MgCdGe<sub>2</sub>N<sub>4</sub> [No. 7] was studied in DD-RSH-CAM with spin-orbit coupling, where its calculated VBM–CBM gap equals 3.7 eV.
Mg<sub>3</sub>RuO<sub>4</sub> [No. 217] was studied in DFT-HSE06, where its calculated VBM–CBM gap equals 3.3 eV.
Mg2Ni6C [Fm-3m] was studied in DFT-r2SCAN, where its calculated VBM–CBM gap equals 0.0 eV.
BeGa<sub>2</sub>SnP<sub>4</sub> [No. 82] was studied in DFT-r2SCAN, where its calculated VBM–CBM gap equals 1.3 eV.
In the lab, Ga0.5In0.5As (alloy, F-43m) shows a band gap of 0.72 eV (polycrystal, 300 K, direct, n = 5e16 to 2.5e18 cm-3, photoconductivity). Within DFT-HSE06, InGaAs<sub>2</sub> [No. 112] is found to have a calculated VBM–CBM gap of 0.7 eV.
Within DFT-HSE06, NH4AgZn2F6 [Pmn21] is found to have a calculated VBM–CBM gap of 4.4 eV.
Within DD-r2SCANH with spin-orbit coupling, GaC<sub>2</sub>H<sub>6</sub>TeBr [No. 1] is found to have a calculated VBM–CBM gap of 3.2 eV.
Within DD-r2SCANH with spin-orbit coupling, LaAg<sub>2</sub>AlS<sub>4</sub> [No. 23] is found to have a calculated VBM–CBM gap of 1.4 eV.
CsSnIO<sub>6</sub> [No. 149] was studied in DD-RSH-CAM with spin-orbit coupling, where its calculated VBM–CBM gap equals 6.9 eV.
Within DFT-HSE06, CsRbSiTe3 [P-1] is found to have a calculated VBM–CBM gap of 1.9 eV.
Within r2SCAN+rVV10, Sc<sub>2</sub>OsSi [No. 216] is found to have a calculated VBM–CBM gap of 0.1 eV.
BaAl<sub>2</sub>ZrO<sub>6</sub> [No. 15] was studied in DFT-r2SCAN, where its calculated VBM–CBM gap equals 5.3 eV.
Experimentally, Nb2O5 (amorphous) has a band gap of 3.4 eV. Within DFT-HSE06, niobia [No. 12] is found to have a calculated VBM–CBM gap of 4.1 eV.
Within HSE06+D3, Li<sub>2</sub>Ca<sub>5</sub>(CO<sub>3</sub>)<sub>6</sub>·2H<sub>2</sub>O [No. 14] is found to have a calculated VBM–CBM gap of 7.0 eV.
KTaTeO<sub>6</sub> [No. 74] was studied in DFT-HSE06, where its calculated VBM–CBM gap equals 4.2 eV.
Within BEEF-vdW, Ir<sub>2</sub>Zn<sub>2</sub>B [No. 71] is found to have a calculated VBM–CBM gap of 0.0 eV.